DFT results

[r²SCAN] CoK5PoO2 [No. 123]: a = 5.446 Å, c = 8.915 Å
[HSE06] SrO [P63/mmc]: a = 4.263 Å, c = 5.138 Å, crystallographic density D_x = 4.256 g/cm³, mean NN distance = 2.461 Å, shortest interatomic contact = 2.461 Å; vs observed: SrO (cubic, Fm-3m): density = 5.1 g/cm³ (298 K)
[r²SCAN] RuK2O2F4 [No. 12]: a = 9.631 Å, length of lattice vector b = 5.915 Å, c = 4.609 Å
[r2SCAN+D3(BJ)] HfSnSe4 [P-3m1], Cl substituting for Se (next to 3 Sn), 1 in 16: a = 3.792 Å, c = 12.44 Å, mean dopant–neighbour distance over the 3 closest atoms = 2.786 Å, volumetric strain based on volume per atom = 0.340 %
[r²SCAN] SnTi2 [No. 63], Sb substitutional on Sn (Sb_Sn), substitution level 1/12: a = 3.583 Å, length of lattice vector b = 13.84 Å, c = 4.426 Å, mean dopant–neighbour distance over the 10 closest atoms = 2.894 Å, volumetric strain based on volume per atom = -0.069 %
[r²SCAN] Rh6TiHf [No. 123]: a = 5.480 Å, c = 3.860 Å
[r2SCAN+D3(BJ)] Nb2PtS4Se2 [No. 12]: a = 12.17 Å, length of lattice vector b = 3.307 Å, c = 9.932 Å, crystallographic density D_x = 6.115 g/cm³, mean NN distance = 2.424 Å, lattice angle β of the conventional cell = 115.0 degrees
[r²SCAN] zinc-blende ZnO, P substitutional on O (P_O), substitution level 1/16: a = 4.606 Å, mean dopant–neighbour distance over the 4 closest atoms = 2.250 Å, volumetric strain based on volume per atom = 3.520 %